DFT results

[r2SCAN+rVV10] ordered Cs₂Mg₀.₇₅Cd₂.₂₅TeS₃ (space group Pc, #7), (111) facet: surface energy = 0.45 J/m²
[r2SCAN+U] CuLaNi₂O₁₂Sr₂Te₂ (space group P2₁, #4): density = 6.16 g/cm³, energy above competing phases = 82 meV/atom
[r2SCAN] LiCa6Cu22 (space group Fm-3m): formation energy = -0.07 eV per atom
[band alignment (HSE06, as a correction to r2SCAN+rVV10)] Ba₂CaMoO₆ (space group I4/m, #87), (001) facet, against: GaAs (remark: from the mean of two faces 1.1 eV apart; about 1.1 eV less on a face of like energy): barrier for electrons from GaAs by HSE06 at the most stable face = 1.56 eV